Task: estimate the evGW0@r2SCAN result for Sn2Pt2SSe7 (space group P1).
Answer: computed largest energy gap near the Fermi level 1.187 eV and computed energy separation between the highest filled and lowest empty states 1.187 eV

Q: What does DFT-PBEsol give for a neutral Ag monovacancy (V_Ag) in cubic AgIrZrSc (space group F-43m) (32-atom cell, from the pure elements)?
A: The E_f is 0.4 eV.

Q: What does DFT-r2SCAN give for a (100) film of Ir4Al (about 9 Å thick ({310} on the underlying cubic axes), with Cu for the outermost Ir)?
A: The computed energy band gap is 0.0 eV.

Task: estimate the DFT-r2SCAN result for rhombohedral Rh3IrCa2 (space group R-3m).
Answer: unit-cell parameter a 5.347 Å and lattice parameter c 12.87 Å

Task: estimate the DFT-PBEsol result for KZnScCl6 (space group C2).
Answer: V/N 27 Å3/atom

Task: estimate the PET-OMat-S (machine-learned potential) result for a (100)-oriented surface of orthorhombic Hg4CdSTe4 (space group Imm2) (6.8 Å film).
Answer: surface formation energy 0.1 J m-2

Task: estimate the r2SCAN+rVV10 result for Hf2NiSi3 (space group Fmmm).
Answer: density of states within about 0.4 eV of the Fermi energy 0.239 states/eV per atom

Q: What does DD-r2SCANH give for trigonal Ga8TeSe4S3 (space group P3m1)?
A: The computed largest energy gap near the Fermi level is 1.478 eV and the computed energy separation between the highest filled and lowest empty states is 1.478 eV.

Q: What does DFT-HSE06 give for a neutral Mg monovacancy (V_Mg) in tetragonal Mg2BaP2 (space group I4/mmm) (45-atom cell)?
A: The computed largest energy gap near the Fermi level is 1.226 eV.

Task: estimate the optPBE-vdW result for a (010)-oriented surface of monoclinic BiOsSe (space group P21/c) (12.8 Å film).
Answer: E_vac − E_CBM 4.6 eV

Q: What does DFT-r2SCAN give for orthorhombic PbBiRu (space group Fdd2)?
A: The computed energy band gap is 0.0 eV.

Task: estimate the r2SCAN+rVV10 result for tetragonal Rh8W (space group I4/mmm).
Answer: computed energy band gap 0.0 eV